- reaction Mo(acac)3(g) + 3/2 Si2H6(g) → Mo(s) + 3 SiH3OC(CH3)(CHC(CH3)(O))(g), acac: acetylacetonate: optB88-vdW//rev-vdW-DF2 (remark: this method missed its lab check, putting depositions too far uphill) electronic contribution to the reaction energy -0.05 eV, Gibbs free energy of reaction at 200 °C and 1 bar partial pressure of each gas -0.46 eV, Gibbs free energy of reaction at 300 °C and 1 bar partial pressure of each gas -0.56 eV, Gibbs free energy of reaction at 400 °C and 1 bar partial pressure of each gas -0.66 eV
- cubic gallium antimonide (GaSb) [No. 216], substitutional Tl on the Ga sublattice at an anti-phase boundary on (110), 0 charge state, referenced to the corresponding site in the bulk: PBEsol on rescaled r2SCAN geometries (VASP) (remark: not checked against measurements) E_seg (1.0 Å from the fault midplane, coordinated by 1 Ga + 3 Sb) -0.065 eV, relative energy of the site adjacent to 4 antimony atoms at a distance of 3.3 Å from the middle of the fault -0.010 eV
- amorphous oxide with a metal composition of In:Ga:Zn = 1:1:2, O atom (bonded to 2 In and 2 Zn; 3.06 Å from the defect) at interstitial H (charge -1; as H on metal; nearest metals Zn at 1.7 Å, Zn at 1.7 Å, Zn at 2.7 Å, In at 2.9 Å and Zn at 3.0 Å): LAK on r2SCAN geometries (remark: such values missed their lab check; a learned potential made the glass; usually not the lowest form at this charge) oxygen-17 quadrupolar coupling C_Q -3.45 MHz
- lutetium-doped wurtzite Al0.67Sc0.33N (2.08% of cation sites), zero external stress, random alloy modelled by one Al31Sc16LuN48 SQS, no domain walls: HSE06 (remark: the same calculation in r2SCAN+rVV10 missed its lab check) d33 piezoelectric coefficient 24.2 pm/V, d31 piezoelectric coefficient -8.7 pm/V, d15 piezoelectric coefficient -2.2 pm/V, piezoelectric strain coefficient d33,f of a laterally clamped film, along c 12.66 pm/V
- trigonal divanadium nitride (V2N) [No. 162], H bound to the N vacancy, most favorable of the nonequivalent N sites, H in 6-fold V coordination, counting the cost of creating the vacancy, chemical potentials of H from gaseous H2 and of N from its elemental phase: PBEsol on rescaled r2SCAN geometries (remark: not checked against measurements) dissolution energy neglecting zero-point vibrations 2.90 eV, solution energy E_sol with r²SCAN ZPE 2.95 eV
- RuI⁻ + O dissociation channel of isolated RuOI⁻: ωB97M-V//ωB97X-D3(BJ) (remark: not checked against measurements) dissociation energy (T = 0 K) 5.59 eV
- In-Zn-O in the amorphous phase (In:Zn at. ratio 1:1), In atom (bonded to 5 O at 2.07 to 2.33 Å), quenched sample no. 3, free of defects: r2SCAN with semicore states (remark: such values missed their lab check, which had only other elements; a learned potential made the glass) ¹¹⁵In quadrupolar coupling constant C_Q 255 MHz
- bare TiN(100), MoCl5 adsorbed on a full inhibitor layer of 3-hexyne (bound by hexyne → C6H9* + ½ H2; 2.8 per nm²), 1.78 nm² cell: transition-state theory on optB88-vdW//r2SCAN+rVV10 (remark: not checked against measurements; with estimated vibrations) Arrhenius desorption activation energy of the intact molecule at 400 °C 2.21 eV, base-10 logarithm of the rate constant for desorption of the intact molecule in s⁻¹ at 250 °C -2.1, base-10 logarithm of the rate constant for desorption of the intact molecule in s⁻¹ at 400 °C 2.7, base-10 logarithm of the rate constant for desorption of the intact molecule in s⁻¹ at 550 °C 5.7